r2SCAN+rVV10 predicts that the reaction C2F3O2* + H2O → CF3COOH + OH* at a full inhibitor layer of CF3COOH (bound by CF3COOH + OH* → C2O2F3* + H2O; 3.4 per nm²) on amorphous SiO2 with 4.1 OH per nm² (1.45 nm² cell) (remark: an unconfirmed saddle; one patch of a glass that a learned potential made; the slab has a lower form) has a Bader charge on the reacting Si atom in the transition state of 3.35 e and a Bader charge on the reacting H atom in the transition state of 0.66 e.

r2SCAN+rVV10 gives the reaction F* + Hf(MeCp)2Me(OMe) → OMe* + Hf(MeCp)2MeF (Hf(MeCp)2Me(OMe) = methoxo(methyl)bis(methylcyclopentadienyl)hafnium) on Si3N4 (amorphous, 4.3 F and 4.3 NH per nm² of surface) (supercell area of 1.16 nm²) (remark: one patch of a glass that a learned potential made; the slab has a lower form) a Bader charge on the reacting Si atom in the transition state of 3.19 e, a Bader charge on the reacting F atom in the transition state of -0.77 e, a Bader charge on the reacting Hf atom in the transition state of 2.30 e and a Bader charge on the reacting O atom in the transition state of -1.40 e.